Simulation summary

Task: estimate the HSE06 result for an O vacancy with one H 3.2 Å away (charge 0; as H on metal; the missing O was bonded to 1 In and 2 Ga; the metals nearest to the vacant site are In at 1.6 Å, Ga at 2.0 Å, Ga at 2.7 Å, Ga at 3.5 Å and In at 3.7 Å) in amorphous In-Ga-O with In:Ga = 1:1 (remark: not checked against measurements; a learned potential made the glass).
Answer: energy relative to the mean of the two neighbouring charge states (positive if this form is never stable) 1.15 eV